Calculated properties

Q: What does a mean-field microkinetic model on r2SCAN+rVV10//rev-vdW-DF2 (worse than guessing on published processes) give for the Mo(N(CH3)2)4/purge/SiH3Cl/purge thermal ALD process for Mo5Si3 on Mo5Si3(110) (Si termination) (doses: 10 Pa for 2 s then 100 Pa for 10 s, with 5 s purges) (remark: this model missed its lab check; growth from the precursor alone may be false; the model has no sink for the precursor's carbon, so any that stays limits growth; saturation is unsure, as dense layers rebuild the surface; no growth of Mo5Si3, with solid C favoured; that may be false, as this functional puts deposition too far uphill)?
A: The net Mo growth per cycle at 100 °C is 0.00 atoms/nm², the net Si growth per cycle at 100 °C is 0.00 atoms/nm², the net Mo growth per cycle at 200 °C is 0.095 atoms/nm² and the net Si growth per cycle at 200 °C is 0.00 atoms/nm².

Q: What does a mean-field microkinetic model on RPBE//rev-vdW-DF2 (worse than guessing on published processes) give for thermal ALD of MoSi2 on Mo/Si-terminated tetragonal MoSi2(110) from MoH2Cp2, then SiH3N(CH3)2 (doses: 10 Pa for 2 s then 100 Pa for 10 s, with 5 s purges) (remark: this model missed its lab check; the precursor already loosens a ligand as it lands; the model has no sink for the precursor's carbon, so any that stays limits growth; no growth of MoSi2, with solid C favoured; that may be false, as this functional puts deposition too far uphill)?
A: The net Mo growth per cycle at 400 °C is 0.00 atoms/nm² and the net Si growth per cycle at 400 °C is 0.00 atoms/nm².

Task: estimate the result of a mean-field microkinetic model on r2SCAN+rVV10//rev-vdW-DF2 (worse than guessing on published processes) for thermal ALD Mo2N from Mo(CO)6 + (CH3)2NNH2 (in that order) on Mo/N-terminated β-Mo2N(001) (doses: 10 Pa for 2 s then 100 Pa for 10 s, with 5 s purges) (remark: this model missed its lab check; the model lacks some of a nitride's states, so a lack of growth may be false; growth from the precursor alone may be false; the model has no sink for the precursor's carbon, so any that stays limits growth; saturation is unsure, as dense layers rebuild the surface; no growth of Mo2N, with solid C favoured; that may be false, as this functional puts deposition too far uphill; the precursor alone deposits more if its residues can form a compound).
Answer: net Mo growth per cycle at 300 °C 0.00 atoms/nm² and net N growth per cycle at 300 °C 0.0082 atoms/nm²

Q: What does a mean-field microkinetic model on optB88-vdW//rev-vdW-DF2 (worse than guessing on published processes) give for Mo growth on Mo(111) by thermal ALD, half-cycle A: MoO2Br2, half-cycle B: SiH4 (doses: 10 Pa for 2 s then 100 Pa for 10 s, with 5 s purges) (remark: this model missed its lab check; a real surface may go on oxidising; no growth of Mo, with solid SiO2 favoured; that may be false, as this functional puts deposition too far uphill)?
A: The net Mo growth per cycle at 100 °C is 0.00 atoms/nm², the net Mo growth per cycle at 200 °C is 0.00 atoms/nm², the net Mo growth per cycle at 300 °C is 0.00 atoms/nm² and the net Mo growth per cycle at 400 °C is 0.00 atoms/nm².